crystal, symmetry, case, experimental value, functional, remark, result
W2Mo, P-3m1, "(10-10) surface plane, t_film = 3.8 Å", -, DFT-LDA, -, density of states within about 0.2 eV of the Fermi level 1.037 states/eV per atom
ZrTi4N5, I4/mmm, -, -, PET-MAD-S 1.6 (machine-learned potential), -, formation energy -1.94 eV per atom
NaLiTaNbO6, R3, -, -, r2SCANh, doubtful: it includes the strain energy of another functional's geometry, energy of mixing from NaLiNb2O6 and NaLiTa2O6 in the R3 structure 0.703 meV/atom
β-Ga2Se3, Cc, "(010) surface, 18.0 Å film", "bulk Ga2Se3 (β, Cc): band gap = 1.98 eV (300 K, electrical)", HSE06@PBE, -, theoretical smallest direct gap 2.015 eV